formula	space group	case	theory	calculated smallest direct gap [eV]
Al2PSb	Cm	on the lattice of Ga2PSb	LDA	0.803
GaAl2P2As	I-4m2	+3% biaxial strain in the (001) plane	LDA	1.187